Computed values

- TiAl₃ [I4/mmm], Nb substitutional on Ti (site 2 of 2), 12.5% Nb: revTPSS DOS near E_F (about ±0.4 eV) 0.359 states/eV per atom
- Sn₃Ge₄Si₃ [Imm2], Sb substitutional on Sn (site 2 of 3), 1 in 9: GGA-PBEsol DOS near E_F (about ±0.4 eV) 0.225 states/eV per atom
- ScCoGa₃ [Pm3̄m]: rVV10 DOS near E_F (about ±0.4 eV) 0.514 states/eV per atom
- W₆Mo [Fmmm], Ta substitutional on Mo, 25% Ta: HSE06 DOS near E_F (about ±0.4 eV) 0.335 states/eV per atom